First-principles data

According to HSE06, C on O's site in a stack of amorphous HfO2 and amorphous SiO2 between TiN(001) electrodes with 1.7 more O per nm² (in the electrode's outer plane at interface 2 (with the amorphous SiO2), at a site bonded to 1 Si + 1 Ti, 8.6×10¹³ per cm²) (remark: one site in one model; the defect moves or rebonds away from this site) has a Q_Bader(C) of -0.97 e.

According to r2SCAN, C_O in Aurivillius-phase SBT (Cmc21) (substitutional site 8b, coordination number 1 with Ta ligands, mean bond length at the site 1.89 Å) has a Bader charge of the C atom in charge state +6 of 2.33 e and a Bader charge of the C atom in charge state -2 of -1.58 e.